CaPtGe (201) surface (Pnma, orthorhombic)
functional: r²SCAN
work function: 3.31 eV

InSnSe (0001) surface (R3̄m, rhombohedral)
functional: r2SCAN+rVV10
work function: 4.82 eV